Within r²SCAN+rVV10, TaNbO5 (Cc) is found to have a calculated density of 7.08 g/cm³, an energy above the convex hull of competing phases of 0 meV per atom and a cohesive energy of the solid of 7.23 eV/atom.
Li3FeSiO5 (C2) was studied in r²SCAN+U, where its calculated density equals 3.77 g/cm³ and its energy above the convex hull of competing phases equals 80 meV per atom.
Within r²SCAN+rVV10, NaAsSe₂ (Cc) is found to have a calculated density of 4.12 g/cm³, an energy above the convex hull of competing phases of -34 meV per atom and a cohesive energy of the solid of 3.04 eV/atom.
B₄O₅F₂ (Pnma) was studied in r2SCAN, where its calculated density equals 2.83 g/cm³, its energy above the convex hull of competing phases equals -4 meV per atom and its cohesive energy of the solid equals 6.36 eV/atom.
Zn₂V₃F₁₃ (R3̄m) was studied in r²SCAN+U, where its calculated density equals 2.02 g/cm³ and its energy above the convex hull of competing phases equals 83 meV per atom.
Within r2SCAN, quadruple perovskite SrCu3Fe4O12 (Im-3) is found to have a calculated density of 5.97 g/cm³, an energy above the convex hull of competing phases of 8 meV per atom, a cohesive energy of the solid of 4.76 eV/atom and a density of states at the Fermi level of 0.14 per eV per atom.
Th₃C (P3̄m1) was studied in r2SCAN, where its calculated density equals 11.27 g/cm³, its cohesive energy of the solid equals 6.55 eV/atom and its density of states at the Fermi level equals 1.03 per eV per atom.
Yb2MnSe4 (Fd-3m) was studied in r2SCAN, where its calculated density equals 6.33 g/cm³, its energy above the convex hull of competing phases equals 76 meV per atom, its cohesive energy of the solid equals 4.06 eV/atom and its density of states at the Fermi level equals 0.96 per eV per atom.
Pb₃SiO₅ (P1̄) was studied in PBE, where its calculated density equals 6.97 g/cm³ and its cohesive energy of the solid equals 4.85 eV/atom.
Rb₂CrVCl₆ (C2/m) was studied in r²SCAN+U+rVV10, where its calculated density equals 3.17 g/cm³ and its energy above the convex hull of competing phases equals 3 meV per atom.
Within r²SCAN+rVV10, LaCrSb3 (Pbcm) is found to have a calculated density of 7.13 g/cm³, an energy above the convex hull of competing phases of 25 meV per atom, a cohesive energy of the solid of 3.93 eV/atom and a density of states at the Fermi level of 0.42 per eV per atom.
CsY₅CoI₈ (P2/m) was studied in r2SCAN, where its calculated density equals 4.91 g/cm³, its energy above the convex hull of competing phases equals 9 meV per atom and its cohesive energy of the solid equals 3.74 eV/atom.
MoGeSi (I4mm) was studied in r2SCAN, where its calculated density equals 7.67 g/cm³, its energy above the convex hull of competing phases equals 51 meV per atom, its cohesive energy of the solid equals 4.98 eV/atom and its density of states at the Fermi level equals 0.07 per eV per atom.
Within r2SCAN, Sr₂CdO₃ (Pnma) is found to have a calculated density of 5.49 g/cm³, an energy above the convex hull of competing phases of 128 meV per atom and a cohesive energy of the solid of 4.48 eV/atom.
Within r²SCAN+U, KCrHfO4 (Pm) is found to have a calculated density of 5.32 g/cm³.
Within r²SCAN+rVV10, TlBeF₃ (P2₁/m) is found to have a calculated density of 5.88 g/cm³, an energy above the convex hull of competing phases of 23 meV per atom and a cohesive energy of the solid of 4.68 eV/atom.